{"formula": "Sc₃Au₂In", "sg": "P-3m1", "xc": "r²SCAN", "average Bader volume of Sc [Å3]": 11.7, "average Bader volume of Au [Å3]": 30.7, "average Bader volume of In [Å3]": 24.7}
{"formula": "Zr2ZnP", "sg": "P21/m", "xc": "r²SCAN", "average Bader volume of Zr [Å3]": 15.5, "average Bader volume of Zn [Å3]": 18.3, "average Bader volume of P [Å3]": 21.1}
{"formula": "YAgOS", "sg": "Pcca", "xc": "r²SCAN", "average Bader volume of Ag [Å3]": 18.1, "average Bader volume of Y [Å3]": 13.5, "average Bader volume of O [Å3]": 12.5, "average Bader volume of S [Å3]": 25.3}
{"formula": "Ca₂Rh₃As", "sg": "R-3m", "xc": "r²SCAN", "average Bader volume of Ca [Å3]": 12.7, "average Bader volume of Rh [Å3]": 20.4, "average Bader volume of As [Å3]": 18.6}
{"formula": "Ba₂CaCu₂", "sg": "P4/mbm", "xc": "r²SCAN", "average Bader volume of Ba [Å3]": 33.6, "average Bader volume of Ca [Å3]": 30.3, "average Bader volume of Cu [Å3]": 35.5}
{"formula": "TiRuSi", "sg": "Ima2", "xc": "r²SCAN", "average Bader volume of Ti [Å3]": 9.6, "average Bader volume of Ru [Å3]": 18.0, "average Bader volume of Si [Å3]": 14.7}
{"formula": "Y5Ru3", "sg": "I4/mcm", "xc": "r²SCAN", "average Bader volume of Y [Å3]": 18.0, "average Bader volume of Ru [Å3]": 32.9}
{"formula": "MnHf₃Te₈", "sg": "R-3m", "xc": "r2SCAN+rVV10", "average Bader volume of Mn [Å3]": 12.9, "average Bader volume of Hf [Å3]": 14.7, "average Bader volume of Te [Å3]": 38.9}
{"formula": "La₈Ru₂Rh₃", "sg": "C2/m", "xc": "r²SCAN", "average Bader volume of La [Å3]": 29.5, "average Bader volume of Ru [Å3]": 32.2, "average Bader volume of Rh [Å3]": 30.1}
{"formula": "SrZn₄Ga₃", "sg": "P4/mmm", "xc": "r²SCAN", "average Bader volume of Sr [Å3]": 18.8, "average Bader volume of Zn [Å3]": 17.6, "average Bader volume of Ga [Å3]": 20.8}
{"formula": "Zr₃CoIr₂Ga₂Al", "sg": "Amm2", "xc": "r²SCAN", "average Bader volume of Zr [Å3]": 13.3, "average Bader volume of Co [Å3]": 18.5, "average Bader volume of Ir [Å3]": 25.2, "average Bader volume of Ga [Å3]": 16.0, "average Bader volume of Al [Å3]": 9.1}
{"formula": "Ba3TaP4", "sg": "Pnma", "xc": "r2SCAN+rVV10", "average Bader volume of Ba [Å3]": 27.9, "average Bader volume of Ta [Å3]": 17.4, "average Bader volume of P [Å3]": 32.4}
{"formula": "Co5PtSe12", "sg": "C2/m", "xc": "r2SCAN+rVV10", "average Bader volume of Co [Å3]": 10.1, "average Bader volume of Pt [Å3]": 17.3, "average Bader volume of Se [Å3]": 22.4}
{"formula": "Yb2TcH6", "sg": "Fm-3m", "xc": "r²SCAN", "average Bader volume of Yb [Å3]": 14.8, "average Bader volume of Tc [Å3]": 16.3, "average Bader volume of H [Å3]": 7.2}
{"formula": "CdSnSbP", "sg": "I2₁2₁2₁", "xc": "r2SCAN+rVV10", "average Bader volume of Cd [Å3]": 23.8, "average Bader volume of Sn [Å3]": 26.4, "average Bader volume of Sb [Å3]": 37.9, "average Bader volume of P [Å3]": 29.8}
{"formula": "Zr₅Fe₄Zn", "sg": "P4/mmm", "xc": "r²SCAN", "average Bader volume of Zr [Å3]": 14.9, "average Bader volume of Fe [Å3]": 18.3, "average Bader volume of Zn [Å3]": 19.6}